When C11b Cr2Al (space group I4/mmm, No. 139) is calculated with DFT (PBE), the volume per atom is 13 Å³/atom.